Calculated properties

Calculations on Si(SO$_4$)$_2$ (C2/m) (T/K = 600) with r²SCAN+rVV10 yield a κ$_{ph}$ of 2.9 W/mK, a κ$_{lat}$ without phonon-isotope scattering of 2.9 W/mK, a lattice thermal conductivity of a polycrystal with 100 nm grains of 2.8 W/mK, a lattice component of thermal diffusivity of 1.0 mm²/s, a volumetric specific heat at constant volume of 2.92 MJ/(m³ K) and a heat-capacity-weighted phonon–phonon linewidth in per cent of frequency of 5.9.

With HSE06 + spin-orbit coupling, we obtain for n-type carriers in LaTa$_3$O$_9$ (P2$_1$/m) a (PF/τ)_max (300 K, abs(S) ≥ 100 μV/K) of 8.7 ×10¹⁰ W/(m K² s).

Calculations on n-type carriers in RbV$_3$O$_8$ (P2$_1$/m) with HSE06 + spin-orbit coupling yield a (S²σ/τ)_max at T = 300 K of 6.8 ×10¹⁰ W/(m K² s), a (S²σ/τ)_max at T = 600 K of 11 ×10¹⁰ W/(m K² s) and a (S²σ/τ)_max at T = 900 K of 13 ×10¹⁰ W/(m K² s).

Calculations on ordered Mg$_{0.25}$Hg$_{0.75}$Te (I$\bar{4}$2m) with r²SCAN and r²SCAN+rVV10 yield a highest polar LO phonon frequency of 259 cm-1.